## bare m-HfO2(001) surface, surface Hf atom (bonded to 4 O, and to O of the adsorbate; 0.9 Å below the adsorbate-free surface's top heavy atom) beside intact adsorbed iPrOH, adsorbed at a surface density of 0.95 × 10¹⁴ per cm²
PBEsol ΔSCF on r2SCAN+rVV10 geometries results
remark: its lab check passed, but had no case like this; the surface is metastable, as it has a lower form; its calibration, in a metal, may not carry over; at best metastable, as a reacted form is lower; a bond of the surface opens; less sure for a transition metal in a compound
Hf 4f7/2 binding energy (referenced to the vacuum level of the adsorbate-free surface, calibrated to one measured line): 22.02 eV